DFT results

compound; space group; system; method; remark; result; experiment
orthorhombic Ca₂MnO₃; Immm; +2.4% uniaxial strain along [010]; r2SCAN meta-GGA; -; calculated bandgap energy 2.6 eV; -
hexagonal Co₃Ni; P6₃/mmc; at 8 GPa; optB86b-vdW+SOC; doubtful: it includes the strain energy of another functional's geometry; H − H(P6̄m2) -19.74 meV atom⁻¹; -
CI3F3Si; C2/m; -; rVV10; -; formation enthalpy -1.2 eV atom⁻¹; -
Heusler MnCo₂Si; Fm3̄m; +2.4% biaxial strain in the (001) plane, other dimensions held; HSE06 hybrid DFT; -; magnetic moment 1.3 Bohr magnetons per atom; unstrained MnCo2Si (Fm-3m): saturation moment per atom = 1.27 μB (ground state)
tetragonal ordered Hf₀.₅Zr₀.₅Pt₆In; I4/mmm; -; MACE-MPA-0 (machine-learned potential); -; atomic volume 17 Å³/atom; -
monoclinic Cu₃AuAg₆; C2; -; mBEEF; -; electronic density of states near the Fermi level (within about 0.2 eV) 0.260 states/eV per atom; -
rhombohedral Co₂Pt₅Ru₃Si₅; R3m; -; PET-OMat-S (machine-learned potential); -; softest optical mode frequency at q = 0 (negative if unstable) 12.17 1/cm; -
orthorhombic TaPd₃; Pmmn; on the lattice of TaNi3; r2SCAN meta-GGA; -; "average nearest-neighbor distance ⟨dNN⟩ 2.529 Å; mean Pd-site bond distance (CN = 12) 2.569 Å"; -